* germanium dioxide (GeO$_2$) in Fm$\bar{3}$m: r2SCAN formation energy per atom -1.1 eV per atom; vs experimental value: GeO2 (phase not stated): formation enthalpy = -580 kJ/mol (298 K)
* L12 Ni$_3$Mn: LDA magnetization M 1.1 μ_B/atom; vs experimental value: saturation moment per atom = 1.1 μB (Cu3Au type, 0 K, ordered state)
* Hf2TeSeS2, two-dimensional structure, in-plane εxx = εyy = +1.5%: HSE06@PBE E$_{vac}$ − E$_{VBM}$ 6.1 eV
* ScGe$_2$SbTe$_5$ in P3m1: GLLB-SC theoretical band-gap energy 0.7 eV